compound, symmetry, case, functional, result
WAsS5, C2/c, -, r²SCAN, calculated density 4.397 g/cc; average nearest-neighbour interatomic distance 2.249 angstrom; lattice parameter a 7.474 angstrom; b 10.68 angstrom; lattice constant c 8.757 angstrom; cell angle beta (conventional cell) 115.0 deg
Fe3Si2, R-3m, -, MACE-MPA-0 (machine-learned potential), formation energy -0.26 eV/atom
ordered Ta1.5Nb1.5W2Mo2, Cmmm, -, r²SCAN, average volume per atom 16.6 Å³/atom
Mg2Cu3Si-type Mn2Co3Ge, -, (11-20)-plane biaxial strain: -1.5%, PET-OMat-S (machine-learned potential), average volume per atom 12.4 Å³/atom